{"compound": "GeIn₂P₄Sn", "space_group": "Fmm2", "system": "(001)-plane biaxial strain: +3%", "method": "PET-OMAD-S (machine-learned potential)", "volume per atom [Å^3/atom]": 23.6}
{"compound": "fluorite-type Al₂Pt", "system": "+2% [111] uniaxial strain", "method": "DFT (PBEsol)", "calculated bandgap energy [eV]": 0.00, "lab value": "unstrained Al2Pt (Fm-3m): band gap = 0 eV (a metal, no gap)"}
{"compound": "CdHgSSe", "space_group": "P3m1", "system": "-2.4% biaxial (0001) strain at constant perpendicular cell length", "method": "TPSS", "E_strained − E_unstrained [meV/atom]": 11.76, "mean in-plane normal stress in the tension-positive convention [GPa]": -2.859}
{"compound": "CrO₈SiY₂", "space_group": "I-4", "system": "with the lattice vectors of Y₂SiMoO₈", "method": "DFT (r2SCAN)", "calculated bandgap energy [eV]": 0.86}